Computed values

We ran r2SCAN+rVV10 on cadmium hydroxide (Cd(OH)2) (P-3m1, no. 164) and found that its layer strain upon isolation from the bulk is 0.0 %, its layer-to-layer distance in the crystal is 4.57 Å and its closest interlayer contact distance is 2.07 Å.
We ran r2SCAN+rVV10 on boron sulfide (B2S3) (R-3c, no. 167) and found that its layer strain upon isolation from the bulk is 0.0 %, its layer-to-layer distance in the crystal is 3.49 Å and its closest interlayer contact distance is 3.51 Å.
We ran r2SCAN+rVV10 on Zr2PSe2 (R-3m, no. 166) and found that its layer strain upon isolation from the bulk is 0.0 %, its layer-to-layer distance in the crystal is 9.27 Å and its closest interlayer contact distance is 3.69 Å.
When Nb2Se (P4/nmm, no. 129) is calculated with r2SCAN+rVV10, the layer strain upon isolation from the bulk is -0.2 %, the layer-to-layer distance in the crystal is 9.93 Å and the closest interlayer contact distance is 3.66 Å.
We ran r2SCAN+rVV10 on CoPd2Te6 (P-31m) and found that its layer strain upon isolation from the bulk is -4.2 %, its layer-to-layer distance in the crystal is 5.22 Å and its closest interlayer contact distance is 3.36 Å.
When Ni5SnTe2 (I4/mmm, no. 139) is calculated with r2SCAN+rVV10, the layer strain upon isolation from the bulk is -0.2 %, the layer-to-layer distance in the crystal is 9.69 Å and the closest interlayer contact distance is 3.86 Å.
We ran r2SCAN+rVV10 on Mg2Ga2Se3S2 (P-3m1, no. 164) and found that its layer strain upon isolation from the bulk is 0.0 %, its layer-to-layer distance in the crystal is 15.67 Å and its closest interlayer contact distance is 3.97 Å.
We ran r2SCAN+rVV10 on BaSrRh2Si2 (P4mm, no. 99) and found that its layer strain upon isolation from the bulk is 0.0 %, its layer-to-layer distance in the crystal is 9.37 Å and its closest interlayer contact distance is 4.72 Å.
When InSb2Se (R3m, no. 160) is calculated with r2SCAN+rVV10, the layer strain upon isolation from the bulk is -1.3 %, the layer-to-layer distance in the crystal is 7.86 Å and the closest interlayer contact distance is 3.52 Å.
We ran r2SCAN+rVV10 on CeP2O6F2 (P-3m1, no. 164) and found that its layer strain upon isolation from the bulk is -1.0 %, its layer-to-layer distance in the crystal is 5.22 Å and its closest interlayer contact distance is 3.02 Å.
We ran r2SCAN+rVV10 on Ba2Se (P-3m1, no. 164) and found that its layer strain upon isolation from the bulk is -3.2 %, its layer-to-layer distance in the crystal is 7.82 Å and its closest interlayer contact distance is 4.80 Å.
We ran r2SCAN+rVV10 on cadmium chloride (CdCl2) (R-3m, no. 166) and found that its layer strain upon isolation from the bulk is -0.3 %, its layer-to-layer distance in the crystal is 5.82 Å and its closest interlayer contact distance is 3.68 Å.
We ran r2SCAN+rVV10 on Ca2NiZn (R3m, no. 160) and found that its layer strain upon isolation from the bulk is 0.8 %, its layer-to-layer distance in the crystal is 7.21 Å and its closest interlayer contact distance is 4.16 Å.
When MgTi8S16 (P-3m1, no. 164) is calculated with r2SCAN+rVV10, the layer strain upon isolation from the bulk is 0.0 %, the layer-to-layer distance in the crystal is 11.85 Å and the closest interlayer contact distance is 3.50 Å.
When SrCoB (P4/nmm, no. 129) is calculated with r2SCAN+rVV10, the layer strain upon isolation from the bulk is -0.4 %, the layer-to-layer distance in the crystal is 8.78 Å and the closest interlayer contact distance is 4.54 Å.
When Ca2P2S6 (C2/m, no. 12) is calculated with r2SCAN+rVV10, the layer strain upon isolation from the bulk is 0.0 %, the layer-to-layer distance in the crystal is 6.58 Å and the closest interlayer contact distance is 3.72 Å.
We ran r2SCAN+rVV10 on BaSrAuAl (R3m, no. 160) and found that its layer strain upon isolation from the bulk is 2.0 %, its layer-to-layer distance in the crystal is 8.44 Å and its closest interlayer contact distance is 4.84 Å.
When PtRh3Te8 (C2/m, no. 12) is calculated with r2SCAN+rVV10, the layer strain upon isolation from the bulk is -4.5 %, the layer-to-layer distance in the crystal is 5.34 Å and the closest interlayer contact distance is 3.43 Å.
We ran r2SCAN+rVV10 on Ba8CuAu3 (R-3m, no. 166) and found that its layer strain upon isolation from the bulk is 1.0 %, its layer-to-layer distance in the crystal is 7.46 Å and its closest interlayer contact distance is 4.74 Å.
When Sr2PdSi (R3m, no. 160) is calculated with r2SCAN+rVV10, the layer strain upon isolation from the bulk is 2.2 %, the layer-to-layer distance in the crystal is 8.18 Å and the closest interlayer contact distance is 4.78 Å.
When HfSiTe (P4/nmm) is calculated with r2SCAN+rVV10, the layer strain upon isolation from the bulk is -0.3 %, the layer-to-layer distance in the crystal is 10.00 Å and the closest interlayer contact distance is 4.01 Å.
When SbPoCl (P63mc, no. 186) is calculated with r2SCAN+rVV10, the layer strain upon isolation from the bulk is 0.0 %, the layer-to-layer distance in the crystal is 6.19 Å and the closest interlayer contact distance is 3.61 Å.
We ran r2SCAN+rVV10 on BaSrCuAl (R3m) and found that its layer strain upon isolation from the bulk is 2.5 %, its layer-to-layer distance in the crystal is 8.43 Å and its closest interlayer contact distance is 4.76 Å.
We ran r2SCAN+rVV10 on BaSrNiIr (R3m, no. 160) and found that its layer strain upon isolation from the bulk is 0.5 %, its layer-to-layer distance in the crystal is 8.21 Å and its closest interlayer contact distance is 4.86 Å.
When Sr2NiRh (R3m) is calculated with r2SCAN+rVV10, the layer strain upon isolation from the bulk is 1.4 %, the layer-to-layer distance in the crystal is 8.01 Å and the closest interlayer contact distance is 4.72 Å.
When Ba2Zn (I4/mmm, no. 139) is calculated with r2SCAN+rVV10, the layer strain upon isolation from the bulk is -1.6 %, the layer-to-layer distance in the crystal is 7.52 Å and the closest interlayer contact distance is 4.74 Å.
We ran r2SCAN+rVV10 on GaBi (P4/nmm) and found that its layer strain upon isolation from the bulk is -0.2 %, its layer-to-layer distance in the crystal is 6.82 Å and its closest interlayer contact distance is 3.95 Å.
We ran r2SCAN+rVV10 on InSb2Te4 (R-3m, no. 166) and found that its layer strain upon isolation from the bulk is -0.5 %, its layer-to-layer distance in the crystal is 13.94 Å and its closest interlayer contact distance is 3.83 Å.
When C20H12Ag2O4 (C2/c) is calculated with r2SCAN+rVV10, the layer strain upon isolation from the bulk is 0.0 %, the layer-to-layer distance in the crystal is 7.55 Å and the closest interlayer contact distance is 2.03 Å.
When CeAs2O6F2 (P-3m1, no. 164) is calculated with r2SCAN+rVV10, the layer strain upon isolation from the bulk is -1.1 %, the layer-to-layer distance in the crystal is 5.10 Å and the closest interlayer contact distance is 3.06 Å.
We ran r2SCAN+rVV10 on LaGdO2I2 (P4mm, no. 99) and found that its layer strain upon isolation from the bulk is -0.2 %, its layer-to-layer distance in the crystal is 9.20 Å and its closest interlayer contact distance is 4.24 Å.
When Bi2Te2S (R3m) is calculated with r2SCAN+rVV10, the layer strain upon isolation from the bulk is -0.5 %, the layer-to-layer distance in the crystal is 10.03 Å and the closest interlayer contact distance is 3.71 Å.